Relaxed structures from a DFT study of these cases:
- a 2-atom Pt cluster on TiN(111), with a full layer of NH in the places of the next N
- a single Pt adatom on TiN(111), with a full layer of NH in the places of the next N
- a 3-atom Pt cluster on TiN(111), with a full layer of NH in the places of the next N
- a 4-atom Pt cluster on TiN(111), with a full layer of NH in the places of the next N
- a 5-atom Pt cluster on TiN(111), with a full layer of NH in the places of the next N
- a 6-atom Pt cluster on TiN(111), with a full layer of NH in the places of the next N

They can include metastable forms and reference structures, such as a clean host or a free molecule. Learned potentials proposed many of the starting structures, and made any amorphous part.

A slab (H12N48O12PtTi48), relaxed in r2SCAN+rVV10 with the first 48 atoms held:
121
Lattice="10.3475 0 0 -5.1737 8.9612 0 0 0 28.9" pbc="T T F"
O 1.725 0 2
O 6.898 0 2
O -0.862 1.494 2
O 4.311 1.494 2
O 1.725 2.987 2
O 6.898 2.987 2
O -0.862 4.481 2
O 4.311 4.481 2
O -3.449 5.974 2
O 1.725 5.974 2
O -0.862 7.468 2
O 4.311 7.468 2
Ti 3.449 0 2.95
Ti 8.623 0 2.95
Ti 0.862 1.494 2.95
Ti 6.036 1.494 2.95
Ti -1.725 2.987 2.95
Ti 3.449 2.987 2.95
Ti 0.862 4.481 2.95
Ti 6.036 4.481 2.95
Ti -1.725 5.974 2.95
Ti 3.449 5.974 2.95
Ti -4.312 7.468 2.95
Ti 0.862 7.468 2.95
N 0 0 4.17
N 5.174 0 4.17
N 2.587 1.494 4.17
N 7.761 1.494 4.17
N 0 2.987 4.17
N 5.174 2.987 4.17
N -2.587 4.481 4.17
N 2.587 4.481 4.17
N 0 5.974 4.17
N 5.174 5.974 4.17
N -2.587 7.468 4.17
N 2.587 7.468 4.17
Ti 1.725 0 5.389
Ti 6.898 0 5.389
Ti -0.862 1.494 5.389
Ti 4.311 1.494 5.389
Ti 1.725 2.987 5.389
Ti 6.898 2.987 5.389
Ti -0.862 4.481 5.389
Ti 4.311 4.481 5.389
Ti -3.449 5.974 5.389
Ti 1.725 5.974 5.389
Ti -0.862 7.468 5.389
Ti 4.311 7.468 5.389
N 8.621 0.003 6.605
N 0.865 1.494 6.603
N 6.035 1.492 6.603
N -1.723 2.99 6.606
N 3.453 2.987 6.605
N 0.866 4.483 6.608
N 6.038 4.483 6.606
N -1.725 5.973 6.609
N 3.448 5.977 6.603
N -4.312 7.472 6.608
N 0.858 7.465 6.611
N -1.725 8.956 6.611
Ti 0 0.011 7.824
Ti 5.179 0.01 7.816
Ti 2.586 1.493 7.819
Ti 7.755 1.502 7.826
Ti 0.007 2.984 7.81
Ti 5.184 2.986 7.826
Ti -2.585 4.484 7.824
Ti 2.596 4.485 7.825
Ti -0.014 5.971 7.833
Ti 5.168 5.979 7.81
Ti -2.583 7.454 7.833
Ti 2.587 7.467 7.819
N 1.725 0.005 9.043
N 6.894 0 9.046
N -0.857 1.493 9.038
N 4.314 1.49 9.046
N 1.727 2.986 9.043
N 6.899 2.988 9.043
N 4.309 4.485 9.037
N 1.729 5.977 9.043
N 4.31 7.469 9.043
N -0.872 4.493 9.055
N -3.434 5.973 9.054
N -0.878 7.44 9.07
Ti -1.685 2.961 10.215
Ti 5.993 4.502 10.213
Ti 8.616 0.006 10.27
Ti 0.863 1.509 10.304
Ti 6.037 1.495 10.292
Ti 3.457 2.984 10.27
Ti 0.877 4.476 10.261
Ti 3.461 5.983 10.304
Ti 0.86 7.46 10.279
Ti 6.024 7.478 10.261
Ti -1.73 8.955 10.279
Ti -1.741 5.946 10.411
N 10.34 0.009 11.339
N 2.593 1.499 11.344
N 7.761 1.501 11.346
N 0.015 2.989 11.342
N 5.181 2.991 11.347
N 2.599 4.479 11.339
N 0.053 5.972 11.335
N 5.168 5.988 11.341
N -2.616 7.511 11.335
N 2.588 7.476 11.344
N -0.001 8.96 11.342
N 7.72 4.407 11.496
H 7.229 3.591 11.895
H -0.13 3.121 12.341
H 5.353 5.928 12.341
H 2.593 1.502 12.359
H 7.828 1.486 12.36
H 5.127 3.041 12.36
H 2.57 4.473 12.354
H -0.061 5.881 12.351
H -2.636 7.368 12.352
H 2.591 7.477 12.359
H -0.01 8.944 12.357
H 5.176 8.943 12.354
Pt -2.168 5.196 13.213

A slab (H12N48O12PtTi48), relaxed in r2SCAN+rVV10 with the first 48 atoms held:
121
Lattice="10.3475 0 0 -5.1737 8.9612 0 0 0 28.9" pbc="T T F"
O 1.725 0 2
O 6.898 0 2
O -0.862 1.494 2
O 4.311 1.494 2
O 1.725 2.987 2
O 6.898 2.987 2
O -0.862 4.481 2
O 4.311 4.481 2
O -3.449 5.974 2
O 1.725 5.974 2
O -0.862 7.468 2
O 4.311 7.468 2
Ti 3.449 0 2.95
Ti 8.623 0 2.95
Ti 0.862 1.494 2.95
Ti 6.036 1.494 2.95
Ti -1.725 2.987 2.95
Ti 3.449 2.987 2.95
Ti 0.862 4.481 2.95
Ti 6.036 4.481 2.95
Ti -1.725 5.974 2.95
Ti 3.449 5.974 2.95
Ti -4.312 7.468 2.95
Ti 0.862 7.468 2.95
N 0 0 4.17
N 5.174 0 4.17
N 2.587 1.494 4.17
N 7.761 1.494 4.17
N 0 2.987 4.17
N 5.174 2.987 4.17
N -2.587 4.481 4.17
N 2.587 4.481 4.17
N 0 5.974 4.17
N 5.174 5.974 4.17
N -2.587 7.468 4.17
N 2.587 7.468 4.17
Ti 1.725 0 5.389
Ti 6.898 0 5.389
Ti -0.862 1.494 5.389
Ti 4.311 1.494 5.389
Ti 1.725 2.987 5.389
Ti 6.898 2.987 5.389
Ti -0.862 4.481 5.389
Ti 4.311 4.481 5.389
Ti -3.449 5.974 5.389
Ti 1.725 5.974 5.389
Ti -0.862 7.468 5.389
Ti 4.311 7.468 5.389
N 3.453 0.003 6.61
N 0.862 1.491 6.597
N 6.037 1.498 6.601
N 3.45 2.988 6.602
N 8.614 2.992 6.609
N 0.855 4.481 6.605
N 6.041 4.484 6.613
N -1.724 5.975 6.61
N 3.452 5.967 6.597
N -4.305 7.465 6.608
N 0.859 7.466 6.605
N 3.449 8.96 6.598
Ti 0.001 0.005 7.819
Ti 5.19 0.011 7.798
Ti 2.572 1.498 7.812
Ti 7.756 1.483 7.814
Ti -0.007 2.972 7.787
Ti 5.176 2.984 7.812
Ti -2.579 4.51 7.842
Ti 2.579 4.485 7.807
Ti -0.016 5.974 7.843
Ti 5.159 5.98 7.801
Ti 2.597 7.449 7.797
Ti -2.568 7.463 7.827
N 1.722 0.003 9.028
N 6.89 0.017 9.032
N -0.856 1.5 9.034
N 4.314 1.49 9.032
N 1.738 2.983 9.031
N 6.895 2.982 9.028
N 4.312 4.483 9.031
N 1.735 5.978 9.027
N 4.31 7.467 9.032
N -0.874 4.509 9.075
N -3.435 5.962 9.067
N -0.879 7.44 9.072
Ti 3.449 0.003 10.236
Ti -1.709 2.973 10.239
Ti 0.886 4.461 10.218
Ti 0.88 7.491 10.217
Ti 6.031 7.466 10.249
Ti 8.624 0.001 10.263
Ti 0.861 1.497 10.292
Ti 6.007 4.439 10.336
Ti 3.446 5.986 10.273
Ti 6.004 1.535 10.384
Ti 3.502 2.991 10.351
Ti -1.689 5.97 10.651
N 10.342 0.004 11.326
N 2.576 1.495 11.331
N 7.772 1.479 11.332
N 0.002 2.987 11.322
N 5.165 2.986 11.267
N 2.585 4.49 11.332
N 5.173 5.987 11.328
N 2.595 7.472 11.33
N -2.646 7.565 11.342
N -0.005 8.949 11.327
N 7.719 4.383 11.352
N 0.142 5.975 11.386
H 2.628 1.465 12.344
H 7.783 1.528 12.346
H -0.038 3.119 12.331
H 2.595 4.472 12.348
H 0.628 5.972 12.322
H 5.203 5.966 12.344
H 2.564 7.507 12.345
H -0.075 8.821 12.335
H 5.17 8.948 12.341
H 7.734 4.327 12.377
H -2.616 7.59 12.368
Pt -1.122 5.986 13.193
H -2.173 5.984 14.36

A slab (H12N48O12PtTi48), relaxed in RPBE with the first 48 atoms held:
121
Lattice="10.3475 0 0 -5.1737 8.9612 0 0 0 28.9" pbc="T T F"
O 1.725 0 2
O 6.898 0 2
O -0.862 1.494 2
O 4.311 1.494 2
O 1.725 2.987 2
O 6.898 2.987 2
O -0.862 4.481 2
O 4.311 4.481 2
O -3.449 5.974 2
O 1.725 5.974 2
O -0.862 7.468 2
O 4.311 7.468 2
Ti 3.449 0 2.95
Ti 8.623 0 2.95
Ti 0.862 1.494 2.95
Ti 6.036 1.494 2.95
Ti -1.725 2.987 2.95
Ti 3.449 2.987 2.95
Ti 0.862 4.481 2.95
Ti 6.036 4.481 2.95
Ti -1.725 5.974 2.95
Ti 3.449 5.974 2.95
Ti -4.312 7.468 2.95
Ti 0.862 7.468 2.95
N 0 0 4.17
N 5.174 0 4.17
N 2.587 1.494 4.17
N 7.761 1.494 4.17
N 0 2.987 4.17
N 5.174 2.987 4.17
N -2.587 4.481 4.17
N 2.587 4.481 4.17
N 0 5.974 4.17
N 5.174 5.974 4.17
N -2.587 7.468 4.17
N 2.587 7.468 4.17
Ti 1.725 0 5.389
Ti 6.898 0 5.389
Ti -0.862 1.494 5.389
Ti 4.311 1.494 5.389
Ti 1.725 2.987 5.389
Ti 6.898 2.987 5.389
Ti -0.862 4.481 5.389
Ti 4.311 4.481 5.389
Ti -3.449 5.974 5.389
Ti 1.725 5.974 5.389
Ti -0.862 7.468 5.389
Ti 4.311 7.468 5.389
N 8.62 0.004 6.64
N 0.865 1.494 6.637
N 6.035 1.492 6.638
N -1.723 2.989 6.638
N 3.453 2.987 6.639
N 0.867 4.482 6.641
N 6.037 4.483 6.638
N -1.725 5.973 6.641
N 3.448 5.977 6.637
N -4.313 7.473 6.641
N 0.858 7.465 6.644
N -1.725 8.956 6.644
Ti -0.001 0.01 7.883
Ti 5.179 0.01 7.876
Ti 2.587 1.492 7.878
Ti 7.754 1.504 7.886
Ti 0.006 2.985 7.87
Ti 5.186 2.986 7.886
Ti -2.587 4.48 7.88
Ti 2.596 4.485 7.883
Ti -0.014 5.971 7.891
Ti 5.168 5.979 7.869
Ti -2.584 7.454 7.891
Ti 2.585 7.467 7.878
N 1.726 0.004 9.12
N -0.859 1.497 9.116
N 4.313 1.488 9.123
N 1.727 2.987 9.119
N 6.899 2.989 9.123
N -0.87 4.489 9.124
N 4.313 4.486 9.116
N -3.438 5.972 9.124
N 1.727 5.977 9.12
N -0.876 7.445 9.139
N 4.31 7.47 9.118
N 1.719 8.96 9.123
Ti -1.686 2.964 10.315
Ti 5.996 4.503 10.314
Ti 8.616 0.007 10.365
Ti 0.864 1.51 10.401
Ti 6.038 1.497 10.388
Ti 3.458 2.984 10.364
Ti 0.876 4.478 10.358
Ti 3.462 5.984 10.401
Ti 0.855 7.456 10.384
Ti 6.027 7.479 10.359
Ti -1.732 8.949 10.384
Ti -1.747 5.936 10.468
N 10.34 0.01 11.461
N 2.594 1.498 11.467
N 7.76 1.502 11.47
N 0.019 2.987 11.463
N 5.182 2.992 11.471
N 2.599 4.479 11.461
N 0.039 5.968 11.455
N 5.164 5.99 11.463
N -2.612 7.498 11.456
N 2.587 7.476 11.467
N -0.002 8.958 11.468
N 7.743 4.447 11.671
H 7.233 3.6 11.994
H 2.595 1.5 12.488
H 7.825 1.484 12.49
H 5.127 3.037 12.49
H -0.126 3.115 12.468
H 2.569 4.473 12.481
H -0.132 5.865 12.47
H 5.345 5.929 12.469
H -2.615 7.299 12.47
H 2.587 7.479 12.488
H -0.009 8.945 12.489
H 5.175 8.942 12.481
Pt -2.216 5.109 13.482

A slab (H12N48O12PtTi48), relaxed in PBEsol with the first 48 atoms held:
121
Lattice="10.3475 0 0 -5.1737 8.9612 0 0 0 28.9" pbc="T T F"
O 1.725 0 2
O 6.898 0 2
O -0.862 1.494 2
O 4.311 1.494 2
O 1.725 2.987 2
O 6.898 2.987 2
O -0.862 4.481 2
O 4.311 4.481 2
O -3.449 5.974 2
O 1.725 5.974 2
O -0.862 7.468 2
O 4.311 7.468 2
Ti 3.449 0 2.95
Ti 8.623 0 2.95
Ti 0.862 1.494 2.95
Ti 6.036 1.494 2.95
Ti -1.725 2.987 2.95
Ti 3.449 2.987 2.95
Ti 0.862 4.481 2.95
Ti 6.036 4.481 2.95
Ti -1.725 5.974 2.95
Ti 3.449 5.974 2.95
Ti -4.312 7.468 2.95
Ti 0.862 7.468 2.95
N 0 0 4.17
N 5.174 0 4.17
N 2.587 1.494 4.17
N 7.761 1.494 4.17
N 0 2.987 4.17
N 5.174 2.987 4.17
N -2.587 4.481 4.17
N 2.587 4.481 4.17
N 0 5.974 4.17
N 5.174 5.974 4.17
N -2.587 7.468 4.17
N 2.587 7.468 4.17
Ti 1.725 0 5.389
Ti 6.898 0 5.389
Ti -0.862 1.494 5.389
Ti 4.311 1.494 5.389
Ti 1.725 2.987 5.389
Ti 6.898 2.987 5.389
Ti -0.862 4.481 5.389
Ti 4.311 4.481 5.389
Ti -3.449 5.974 5.389
Ti 1.725 5.974 5.389
Ti -0.862 7.468 5.389
Ti 4.311 7.468 5.389
N 8.62 0.003 6.592
N 0.865 1.494 6.59
N 6.035 1.491 6.591
N -1.723 2.989 6.591
N 3.453 2.987 6.592
N 0.867 4.483 6.593
N 6.037 4.483 6.591
N -1.725 5.973 6.594
N 3.448 5.977 6.59
N -4.312 7.473 6.593
N 0.858 7.465 6.597
N -1.725 8.956 6.597
Ti 0 0.008 7.804
Ti 5.177 0.007 7.797
Ti 2.588 1.492 7.8
Ti 7.756 1.503 7.805
Ti 0.007 2.986 7.789
Ti 5.183 2.988 7.805
Ti -2.587 4.481 7.8
Ti 2.594 4.485 7.804
Ti -0.012 5.971 7.809
Ti 5.169 5.98 7.788
Ti -2.583 7.455 7.809
Ti 2.584 7.468 7.799
N 1.725 0.006 9.012
N -0.858 1.494 9.005
N 4.313 1.488 9.015
N 1.728 2.988 9.011
N 6.899 2.988 9.009
N -0.872 4.494 9.017
N 4.31 4.485 9.005
N -3.433 5.973 9.017
N 1.729 5.978 9.012
N -0.878 7.441 9.036
N 4.31 7.471 9.011
N 1.719 8.96 9.015
Ti 8.617 0.006 10.225
Ti 6.035 1.492 10.243
Ti -1.688 2.963 10.172
Ti 3.457 2.985 10.225
Ti 0.88 4.482 10.218
Ti 5.996 4.502 10.17
Ti -4.319 7.484 10.218
Ti 0.86 7.454 10.245
Ti -1.736 8.953 10.245
Ti 0.859 1.517 10.256
Ti -1.739 5.95 10.34
Ti 3.471 5.984 10.256
N 10.338 0.014 11.294
N 2.593 1.503 11.301
N 7.759 1.504 11.303
N 0.015 2.992 11.3
N 5.184 2.991 11.304
N 2.603 4.479 11.294
N 0.06 5.97 11.293
N 5.171 5.989 11.3
N -2.621 7.517 11.293
N 2.592 7.477 11.3
N -0.001 8.959 11.301
N 7.719 4.405 11.449
H 7.215 3.57 11.831
H 2.58 1.5 12.323
H 7.831 1.48 12.325
H 5.12 3.039 12.325
H -0.151 3.151 12.303
H 2.565 4.482 12.317
H -0.176 5.842 12.307
H 5.389 5.926 12.304
H -2.612 7.248 12.308
H 2.596 7.465 12.323
H -5.162 8.943 12.317
H -0.013 8.938 12.324
Pt -2.144 5.239 13.129

A slab (H12N48O12Pt2Ti48, net moment 1.1 μB), relaxed in r2SCAN+rVV10 with the first 48 atoms held:
122
Lattice="10.3475 0 0 -5.1737 8.9612 0 0 0 28.9" pbc="T T F"
O 1.725 0 2
O 6.898 0 2
O -0.862 1.494 2
O 4.311 1.494 2
O 1.725 2.987 2
O 6.898 2.987 2
O -0.862 4.481 2
O 4.311 4.481 2
O -3.449 5.974 2
O 1.725 5.974 2
O -0.862 7.468 2
O 4.311 7.468 2
Ti 3.449 0 2.95
Ti 8.623 0 2.95
Ti 0.862 1.494 2.95
Ti 6.036 1.494 2.95
Ti -1.725 2.987 2.95
Ti 3.449 2.987 2.95
Ti 0.862 4.481 2.95
Ti 6.036 4.481 2.95
Ti -1.725 5.974 2.95
Ti 3.449 5.974 2.95
Ti -4.312 7.468 2.95
Ti 0.862 7.468 2.95
N 0 0 4.17
N 5.174 0 4.17
N 2.587 1.494 4.17
N 7.761 1.494 4.17
N 0 2.987 4.17
N 5.174 2.987 4.17
N -2.587 4.481 4.17
N 2.587 4.481 4.17
N 0 5.974 4.17
N 5.174 5.974 4.17
N -2.587 7.468 4.17
N 2.587 7.468 4.17
Ti 1.725 0 5.389
Ti 6.898 0 5.389
Ti -0.862 1.494 5.389
Ti 4.311 1.494 5.389
Ti 1.725 2.987 5.389
Ti 6.898 2.987 5.389
Ti -0.862 4.481 5.389
Ti 4.311 4.481 5.389
Ti -3.449 5.974 5.389
Ti 1.725 5.974 5.389
Ti -0.862 7.468 5.389
Ti 4.311 7.468 5.389
N 8.621 0 6.601
N 0.863 1.493 6.599
N 6.038 1.497 6.598
N -1.724 2.991 6.608
N 3.452 2.99 6.601
N 0.862 4.482 6.61
N 6.04 4.485 6.609
N -1.725 5.972 6.61
N 3.449 5.975 6.603
N -4.31 7.467 6.608
N 0.857 7.464 6.609
N -1.724 8.957 6.606
Ti -0.003 0.009 7.813
Ti 5.184 0.017 7.798
Ti 2.583 1.499 7.804
Ti 7.754 1.495 7.819
Ti 0.009 2.976 7.807
Ti 5.181 2.986 7.817
Ti -2.577 4.492 7.84
Ti 2.594 4.484 7.825
Ti -0.016 5.973 7.838
Ti 5.164 5.977 7.813
Ti -2.578 7.454 7.83
Ti 2.586 7.465 7.814
N 1.72 0.009 9.02
N 6.894 0 9.041
N -0.858 1.492 9.037
N 4.315 1.496 9.031
N 1.723 2.987 9.041
N 6.894 2.979 9.038
N 4.309 4.483 9.041
N 1.73 5.976 9.039
N 4.312 7.467 9.039
N -0.876 4.504 9.072
N -3.42 5.971 9.076
N -0.873 7.445 9.06
Ti 3.454 0.004 10.229
Ti 8.636 2.959 10.226
Ti 6.005 4.469 10.24
Ti 0.868 1.504 10.293
Ti 6.038 1.482 10.301
Ti 3.447 2.985 10.278
Ti 0.86 4.48 10.264
Ti 3.456 5.977 10.304
Ti -4.313 7.475 10.262
Ti 0.861 7.472 10.261
Ti 3.458 8.958 10.273
Ti -1.761 5.961 10.56
N 0 0.007 11.337
N 2.59 1.497 11.331
N 7.762 1.483 11.339
N 0.003 2.985 11.332
N 5.168 2.978 11.344
N 2.591 4.48 11.337
N 5.17 5.98 11.328
N 2.591 7.471 11.337
N -2.632 7.584 11.325
N -0.005 8.959 11.332
N 7.702 4.353 11.429
N 0.075 5.98 11.354
H 2.622 1.412 12.344
H -0.054 3.045 12.345
H 7.496 3.788 12.289
H 5.328 5.987 12.336
H -0.127 8.866 12.34
H 7.795 1.448 12.354
H 5.15 2.994 12.359
H 2.572 4.47 12.352
H 0.104 6.004 12.375
H 2.569 7.488 12.352
H -2.593 7.765 12.36
H -5.118 8.926 12.352
Pt -2.217 5.522 13.115
Pt -2.061 7.386 14.549

A slab (H12N48O12Pt2Ti48, net moment 1.1 μB), relaxed in r2SCAN+rVV10 with the first 48 atoms held:
122
Lattice="10.3475 0 0 -5.1737 8.9612 0 0 0 28.9" pbc="T T F"
O 1.725 0 2
O 6.898 0 2
O -0.862 1.494 2
O 4.311 1.494 2
O 1.725 2.987 2
O 6.898 2.987 2
O -0.862 4.481 2
O 4.311 4.481 2
O -3.449 5.974 2
O 1.725 5.974 2
O -0.862 7.468 2
O 4.311 7.468 2
Ti 3.449 0 2.95
Ti 8.623 0 2.95
Ti 0.862 1.494 2.95
Ti 6.036 1.494 2.95
Ti -1.725 2.987 2.95
Ti 3.449 2.987 2.95
Ti 0.862 4.481 2.95
Ti 6.036 4.481 2.95
Ti -1.725 5.974 2.95
Ti 3.449 5.974 2.95
Ti -4.312 7.468 2.95
Ti 0.862 7.468 2.95
N 0 0 4.17
N 5.174 0 4.17
N 2.587 1.494 4.17
N 7.761 1.494 4.17
N 0 2.987 4.17
N 5.174 2.987 4.17
N -2.587 4.481 4.17
N 2.587 4.481 4.17
N 0 5.974 4.17
N 5.174 5.974 4.17
N -2.587 7.468 4.17
N 2.587 7.468 4.17
Ti 1.725 0 5.389
Ti 6.898 0 5.389
Ti -0.862 1.494 5.389
Ti 4.311 1.494 5.389
Ti 1.725 2.987 5.389
Ti 6.898 2.987 5.389
Ti -0.862 4.481 5.389
Ti 4.311 4.481 5.389
Ti -3.449 5.974 5.389
Ti 1.725 5.974 5.389
Ti -0.862 7.468 5.389
Ti 4.311 7.468 5.389
N 8.623 0.003 6.6
N 0.863 1.493 6.601
N 6.037 1.497 6.597
N -1.723 2.993 6.609
N 3.451 2.987 6.601
N 0.861 4.482 6.608
N 6.04 4.484 6.609
N -1.726 5.973 6.61
N 3.448 5.974 6.6
N -4.31 7.467 6.609
N 0.858 7.465 6.607
N -1.725 8.956 6.608
Ti -0.002 0.008 7.82
Ti 5.184 0.019 7.796
Ti 2.585 1.493 7.812
Ti 7.755 1.498 7.816
Ti 0.008 2.978 7.811
Ti 5.18 2.983 7.819
Ti -2.581 4.496 7.84
Ti 2.594 4.483 7.816
Ti -0.017 5.974 7.832
Ti 5.16 5.975 7.808
Ti -2.579 7.453 7.835
Ti 2.591 7.466 7.806
N 1.721 0.007 9.031
N 6.896 0.004 9.033
N -0.86 1.493 9.038
N 4.315 1.493 9.038
N 1.723 2.988 9.04
N 6.893 2.979 9.039
N 4.309 4.483 9.038
N 1.731 5.974 9.025
N 4.311 7.466 9.039
N -0.878 4.505 9.077
N -3.42 5.972 9.077
N -0.875 7.446 9.056
Ti 3.453 0.004 10.244
Ti 8.629 2.954 10.233
Ti 6.006 4.476 10.235
Ti 0.862 7.475 10.233
Ti 0.864 1.499 10.298
Ti 6.025 1.484 10.307
Ti 3.444 2.991 10.274
Ti 0.867 4.48 10.266
Ti 3.456 5.984 10.296
Ti -4.314 7.47 10.258
Ti 3.45 8.959 10.273
Ti -1.734 5.939 10.573
N -0.004 0.005 11.335
N 2.587 1.499 11.332
N 7.758 1.482 11.341
N 0.003 2.986 11.329
N 5.163 2.981 11.342
N 2.593 4.483 11.339
N 0.112 5.99 11.335
N 5.169 5.977 11.331
N 2.59 7.472 11.33
N -2.625 7.554 11.343
N -0.002 8.953 11.331
N 7.683 4.356 11.429
H 2.62 1.472 12.347
H -0.068 3.082 12.339
H 7.38 3.862 12.307
H 5.27 5.971 12.344
H 2.513 7.479 12.343
H -0.076 8.777 12.337
H 5.178 8.94 12.349
H 7.778 1.463 12.357
H 5.133 2.995 12.357
H 2.556 4.497 12.354
H 0.205 6.11 12.358
H -2.595 7.645 12.363
Pt -1.976 5.41 13.118
Pt -0.817 6.841 14.59

A slab (H12N48O12Pt3Ti48, net moment 1 μB), relaxed in r2SCAN+rVV10 with the first 48 atoms held:
123
Lattice="10.3475 0 0 -5.1737 8.9612 0 0 0 28.9" pbc="T T F"
O 1.725 0 2
O 6.898 0 2
O -0.862 1.494 2
O 4.311 1.494 2
O 1.725 2.987 2
O 6.898 2.987 2
O -0.862 4.481 2
O 4.311 4.481 2
O -3.449 5.974 2
O 1.725 5.974 2
O -0.862 7.468 2
O 4.311 7.468 2
Ti 3.449 0 2.95
Ti 8.623 0 2.95
Ti 0.862 1.494 2.95
Ti 6.036 1.494 2.95
Ti -1.725 2.987 2.95
Ti 3.449 2.987 2.95
Ti 0.862 4.481 2.95
Ti 6.036 4.481 2.95
Ti -1.725 5.974 2.95
Ti 3.449 5.974 2.95
Ti -4.312 7.468 2.95
Ti 0.862 7.468 2.95
N 0 0 4.17
N 5.174 0 4.17
N 2.587 1.494 4.17
N 7.761 1.494 4.17
N 0 2.987 4.17
N 5.174 2.987 4.17
N -2.587 4.481 4.17
N 2.587 4.481 4.17
N 0 5.974 4.17
N 5.174 5.974 4.17
N -2.587 7.468 4.17
N 2.587 7.468 4.17
Ti 1.725 0 5.389
Ti 6.898 0 5.389
Ti -0.862 1.494 5.389
Ti 4.311 1.494 5.389
Ti 1.725 2.987 5.389
Ti 6.898 2.987 5.389
Ti -0.862 4.481 5.389
Ti 4.311 4.481 5.389
Ti -3.449 5.974 5.389
Ti 1.725 5.974 5.389
Ti -0.862 7.468 5.389
Ti 4.311 7.468 5.389
N 8.624 0.005 6.608
N 0.862 1.486 6.612
N 6.037 1.502 6.604
N -1.722 2.988 6.605
N 3.45 2.986 6.603
N 0.866 4.476 6.602
N 6.036 4.486 6.609
N -1.723 5.975 6.605
N 3.45 5.976 6.607
N 0.863 7.471 6.597
N 6.033 7.465 6.609
N -1.727 8.957 6.606
Ti 5.182 0.004 7.799
Ti 2.598 1.497 7.802
Ti 7.764 1.507 7.825
Ti 0.004 2.981 7.816
Ti 5.169 2.997 7.83
Ti -2.585 4.48 7.808
Ti 2.594 4.471 7.821
Ti 0.019 5.975 7.799
Ti 5.165 5.981 7.834
Ti -2.604 7.466 7.824
Ti 2.582 7.477 7.804
Ti 5.174 8.945 7.842
N 6.895 0.001 9.038
N -0.864 1.499 9.047
N 4.311 1.499 9.04
N 1.722 2.99 9.046
N 6.901 2.981 9.046
N -0.856 4.476 9.03
N 4.312 4.48 9.048
N 1.726 5.974 9.026
N -0.857 7.47 9.004
N 6.889 5.987 9.059
N 4.333 7.469 9.067
N -3.467 8.936 9.069
Ti 6.073 4.45 10.246
Ti 3.405 6.001 10.212
Ti 3.45 0.013 10.251
Ti 0.859 1.498 10.277
Ti 6.019 1.48 10.301
Ti 3.44 3.007 10.3
Ti 8.614 2.988 10.312
Ti 0.843 4.511 10.311
Ti -1.691 5.965 10.257
Ti 0.856 7.47 10.273
Ti 3.441 8.954 10.272
Ti 6.053 7.435 10.464
N 2.585 1.498 11.33
N 7.755 1.492 11.345
N 0.001 2.989 11.345
N 5.167 2.99 11.348
N -2.571 4.476 11.317
N 0.002 5.986 11.311
N -2.489 7.485 11.298
N 2.572 7.474 11.333
N -0.007 8.957 11.333
N 10.323 0.03 11.357
N 2.586 4.49 11.354
N 5.12 5.89 11.495
H 4.543 5.189 11.978
H 2.615 1.437 12.345
H -2.548 4.707 12.334
H -2.268 7.387 12.311
H 2.577 7.422 12.349
H -0.101 8.748 12.346
H -0.029 0.088 12.377
H 7.741 1.476 12.361
H 5.222 2.963 12.363
H -0.002 3.05 12.36
H 2.469 4.543 12.364
H -0.058 6.208 12.42
Pt 5.823 6.749 13.148
Pt -0.242 7.028 14.121
Pt -2.454 6.115 14.208
